Simulation summary

r2SCAN + T-matrix and Boltzmann transport predicts that yttrium at the hafnium position in monoclinic HfO2 (space group #14) (charge -1, no free-carrier scattering, 1e20 defects/cm³, 300 K, relaxation-time approximation) (remark: this method missed its lab check on dopants that give free carriers; the defect's scattering is probably a little low; the host's anharmonic force constants fit less well than usual) has a frequency below which phonons carry 50% of the heat of 2.2 THz and a phonon mean-free-path threshold below which 50% of heat conduction occurs of 42 nm.

ωB97M-V/SMD//B3LYP-D4 gives Si–N bond cleavage in SiH3–NHSiH3 (cluster model of H-rich nitride or polysilazane) by HF with H3O⁺ in aqueous solution (3 further explicit waters, etchant at 1 mol/L, its parts already together, associative path) (remark: this method missed its lab check; ωB97M-V's Si-N barriers are far below those from measured etch rates) a gas-phase ΔEel part of the activation Gibbs energy at 25 °C of -81.7 kJ mol⁻¹, a solvation contribution to the Gibbs free energy of activation (implicit solvent, 25 °C) of 43.7 kJ mol⁻¹, a ΔZPE‡ at 25 °C of 13.5 kJ mol⁻¹, a thermal enthalpy term in the activation free energy at 25 °C of 2.2 kJ mol⁻¹ and a -TΔS term in the Gibbs free energy barrier at 25 °C of 46.6 kJ mol⁻¹.

G0W0 from r2SCAN + r2SCAN relaxation energies predicts that a nickel interstitial in ordered Ga0.125Al0.875N (space group #8) (an ordered alloy) (remark: a lower state may be missing; less sure for a partly filled d or f shell; a charge may not be stable; the host's gap may be too narrow; not converged with the cell's size; not checked against measurements) has a (0/-1) CTL above the VBM of 5.49 eV and a (-1/-2) CTL above the VBM of 5.42 eV.

ωB97M-V/SMD//B3LYP-D4 gives F⁻-induced Si–O bond scission of Si(OH)3-OH in water (3 further explicit waters, etchant at 1 mol/L, associative path) (remark: this method missed its lab check) a gas-phase ΔEel part of the activation Gibbs energy at 25 °C of -48.6 kJ mol⁻¹, a solvation contribution to the Gibbs free energy of activation (implicit solvent, 25 °C) of 49.9 kJ mol⁻¹, a ΔZPE‡ at 25 °C of 11.5 kJ mol⁻¹, a thermal enthalpy term in the activation free energy at 25 °C of -8.3 kJ mol⁻¹ and a -TΔS term in the Gibbs free energy barrier at 25 °C of 71.1 kJ mol⁻¹.

harmonic transition-state theory on r2SCAN+rVV10//rev-vdW-DF2 gives splitting of chemisorbed SiHCl2 into adsorbed SiHCl and a chlorine adatom on Si-terminated TaSi2(10-12) (remark: the same calculation in rev-vdW-DF2 missed its lab check on barriers) a log10 k_fwd (s⁻¹) at 200 °C of 9.4, a log10 k_fwd (s⁻¹) at 300 °C of 10.0, a log10 k_fwd (s⁻¹) at 400 °C of 10.3 and a log10 of the site-normalized backward rate constant in s⁻¹ at unit coverages, 300 °C of 4.8.

RPBE//r2SCAN+rVV10 predicts that the removal of one surface atom as GeH(g) on initially bare Si0.5Ge0.5(100), with buckled dimers (p(2×2)), after adsorbing 6.5 HCl per nm² (1.23 nm² cell) (remark: not checked against measurements; a rebuilt layer, which a real surface needn't reach; an upper bound; one random arrangement of the alloy) has a minimum removal energy over the sites sampled, any ligands coming from the surface of 3.57 eV.

LC-ωPBE-D3(BJ)/SMD//B3LYP-D4 gives the aqueous-phase Si-H cleavage reaction between HF and the SiH(GeH3)2-H cluster representing SiGe (3 further explicit waters, etchant at 1 mol/L, an alternative to the lowest path found, direct path with no adduct) (remark: this method missed its lab check) an effective activation Gibbs energy at 25 °C (maximum rise above the lowest preceding minimum, reactants included) of 94.6 kJ mol⁻¹.

rev-vdW-DF2 predicts that the reaction HCHO* → HCO* + H* on Ir(211) (remark: this method missed its lab check) has an energy barrier for the surface reaction from the adsorbed initial state of 0.16 eV and a TS energy vs. gas-phase reactant of -1.64 eV.

rev-vdW-DF2 with spin-orbit coupling predicts that a 4-layer stack of BN in Ab Ca Ac Cb stacking (sites lettered from the bottom, anions in capitals) (remark: not checked against measurements) has a site-averaged electrostatic potential difference φ_2 − φ_1 (layers indexed bottom to top) of -105.1 mV, a site-averaged electrostatic potential difference φ_3 − φ_2 (layers indexed bottom to top) of 0.0 mV and a site-averaged electrostatic potential difference φ_4 − φ_3 (layers indexed bottom to top) of 105.1 mV.

r2SCAN gives an O atom (bonded to 2 Ga and 1 Zn; 2.71 Å from the defect) at interstitial H (charge -1; as H on metal; nearest metals In at 1.7 Å, Ga at 2.5 Å, Ga at 2.6 Å, Ga at 3.3 Å and Ga at 3.3 Å) in amorphous In-Ga-Zn oxide (In:Ga:Zn = 2:2:1) (remark: not checked against measurements; a learned potential made the glass; the structure isn't a minimum in HSE06; usually not the lowest form at this charge; without the cell's charged background, about 0.2 eV higher per unit of positive charge; with the core hole its sign may differ) an initial-state chemical shift of the O 1s binding energy from its mean in the defect-free film of 0.10 eV and a ΔEB(O 1s, initial state) with respect to the same site in the defect-free cell of -0.06 eV.

r2SCAN+rVV10 predicts that a shorted capacitor of polar (Pca21) Hf0.5Zr0.5O2 (111) between Rh(111) electrodes (6 cation planes thick, ordered alloy, fcc Rh strained to fit the film, abrupt single-domain model, polarization counted from cubic fluorite, polarized from bottom to top, with one O vacancy just under cation plane 2 from the bottom (by its place in the cubic fluorite), on a site that is threefold in the bulk, one per 45 Å², neutral cell, planes counted from the interface that the polarization points away from) (remark: not checked against measurements; the defect is spread over several sites) has an out-of-plane polar offset Δz(cation–anion) at cation plane 1 of -0.21 Å, an out-of-plane polar offset Δz(cation–anion) at cation plane 2 of 0.15 Å, an out-of-plane polar offset Δz(cation–anion) at cation plane 3 of 0.16 Å, an out-of-plane polar offset Δz(cation–anion) at cation plane 4 of 0.19 Å, an out-of-plane polar offset Δz(cation–anion) at cation plane 5 of 0.18 Å and an out-of-plane polar offset Δz(cation–anion) at cation plane 6 of 0.24 Å.

r2SCAN+rVV10 predicts that a shorted capacitor of tetragonal (P4mm) PbTiO3 (001) between TiN(001) electrodes (16 cation planes thick, ending in TiO2 below and PbO above, rock-salt TiN strained to fit the film, abrupt single-domain model, polarized toward the top interface, planes counted from the interface that the polarization points away from) (remark: not checked against measurements; the electrode is strained by up to 8.1%) has a local density of states at the Fermi energy in cation plane 13 of 0.52 per eV per cation, a local density of states at the Fermi energy in cation plane 14 of 0.029 per eV per cation, a local density of states at the Fermi energy in cation plane 15 of 0.62 per eV per cation and a local density of states at the Fermi energy in cation plane 16 of 0.34 per eV per cation.